| Crystal | Space group | Theory | N_V (300 K) [cm⁻³] | VB1–VB2 splitting in the spin channel of the VBM [eV] | Energy separation between the spin-up and spin-down valence-band maxima [eV] |
|---|---|---|---|---|---|
| K-Eu-Hg-Bi compound KEuHgBi | No. 216 | r2SCAN+rVV10 | 2.4e+20 | 0.13 | 0.50 |